LAK predicts that ZrMn4Al8 [I4/mmm, No. 139] (at 2 GPa) has a density of states within about 0.4 eV of the Fermi level of 0.478 states/eV per atom.

PBE+D3(BJ) gives ordered ReMoS0.5Se3.5 [P3m1, No. 156] a density of states within about 0.4 eV of the Fermi level of 0.475 states/eV per atom.